Calculations on B3 Hf3 Sn2 in P-6m2 with PBEsol yield a calculated energy gap of 0.00 eV.
Calculations on Cs3Na2Ti8O18 in Cm with r²SCAN (remark: with most of the surface rearranged) yield a particle elongation (Gibbs–Wulff construction) of 1.1, a flatness of the minimum-surface-energy crystal shape of 2.51, a fractional area of the dominant set of symmetry-equivalent faces on the Wulff polyhedron of 53 %, an average surface energy γ_avg of the Wulff particle of 0.38 J m-2, a nanoparticle formation energy (size 5 nm) of -2.931 eV atom⁻¹ and a Wulff shape sphericity Ψ of 0.74.
Calculations on Ag1 S2 Sb1 in Pnma with r2SCAN+rVV10 yield a shear modulus of elasticity of 13 GPa and a Young's modulus (Y) of 34 GPa.
With r²SCAN, we obtain for Be2 C2 Si1 in Ibca a net spin moment of 0.00 μ_B/atom.
With r2SCAN+rVV10, we obtain for the (011) face of Al3 Li3 Se4 Si1 Te4 in P2 a surface energy of 0.53 J m-2.
With r²SCAN, we obtain for Sn3VMo3SbO16 in Cmm2 a mean atomic volume of 11.6 Å3/atom.
Calculations on As4 Co3 Pt1 Te4 in R3 with a learned potential, on a structure that the potential relaxed and DFT didn't yield a MLIP-relaxed volume (no DFT relaxation) of 18.36 Å3/atom, an energy of formation ΔEf from a machine-learned interatomic potential at the geometry optimized with that potential rather than DFT of -0.350 eV atom⁻¹ and an energy relative to competing phases from a machine-learning potential, on a geometry optimized with the potential but not with DFT of 35 meV per atom.
With r²SCAN, we obtain for the (10-11) face of Si1 Ti3 in P6_3/mmc a surface energy of 2.18 J m-2.